[GGA-PBEsol] Sc6O5 in C2/m, (010) surface, 14.1 Å film: surface formation energy = 1.8 J m⁻²
[MACE-MPA-0 (machine-learned potential)] Au2Bi3 in P63/mmc, (0001) surface, 6.7 Å film: surface formation energy = 0.3 J m⁻²
[DFT-LDA] CuGePSe in #160, (11-20)-oriented surface, 5.8 Å film (remark: doubtful: it includes the strain energy of another functional's geometry): surface formation energy = 0.7 J m⁻²
[HISS+SOC] intermetallic AuBi in #225, (110)-oriented surface, 6.2 Å film (remark: doubtful: it includes the strain energy of another functional's geometry): surface formation energy = 0.4 J m⁻²
[GGA-PBEsol] Mg2Ni3P in P63/mmc, (10-10) surface, 8.5 Å film: surface formation energy = 1.7 J m⁻²
[HSE] intermetallic Sc2CuGa2 in #12, (010)-oriented surface, 4.1 Å film (remark: doubtful: it includes the strain energy of another functional's geometry): surface formation energy = 1.6 J m⁻²
[GGA-PBEsol] cesium silver copper oxide (Cs2AgCuO4) in #38, (010)-oriented surface, 10.4 Å film: surface formation energy = 0.2 J m⁻²
[HSEsol+SOC] intermetallic MgAuCu2 in #139, (100)-oriented surface, 3.9 Å film (remark: doubtful: it includes the strain energy of another functional's geometry): surface formation energy = 1.3 J m⁻²
[r²SCAN] intermetallic AgAl3 in #59, (100)-oriented surface, 8.7 Å film: surface formation energy = 1.0 J m⁻²
[GGA-PBEsol] baryte-type cesium permanganate, (001)-oriented surface, 4.0 Å film: surface formation energy = 0.1 J m⁻²
[PET-OMat-S+D3(BJ) (machine-learned potential)] K2VCl3F in #71, (010)-oriented surface, 12.2 Å film (remark: not the ground state): surface formation energy = 0.4 J m⁻²
[PET-OMat-S (machine-learned potential)] platinum boride (Pt2B) in #58, (010)-oriented surface, 8.4 Å film: surface formation energy = 1.8 J m⁻²
[PET-OMAD-S (machine-learned potential)] intermetallic Ba5Ca in #38, (010)-oriented surface, 8.5 Å film (remark: doubtful: the cells may differ in a second way, such as a distortion that only some of them made, so their differences needn't come from the stated change): surface formation energy = 0.3 J m⁻²
[r²SCAN] ordered Ga0.75Al0.25P0.25Sb0.75 in #156, (11-20)-oriented surface, 4.2 Å film: surface formation energy = 0.4 J m⁻²
[HSE03+SOC] intermetallic Nb4Ru in #12, (100)-oriented surface, 12.9 Å film (remark: doubtful: it includes the strain energy of another functional's geometry): surface formation energy = 3.0 J m⁻²
[r²SCAN] intermetallic Pd3Ni in #194, (0001)-oriented surface, 8.8 Å film: surface formation energy = 1.4 J m⁻²